formula	space group	theory	small-sphere absorption in water over the 400–700 nm range [μm²/μm³]	small-sphere absorption in water over the 700–1350 nm range [μm²/μm³]
Ti4Ir3Pd	Pmma	r2SCAN	11	5.0
tetragonal K8CaTe6	#121	r2SCAN+rVV10	0.56	15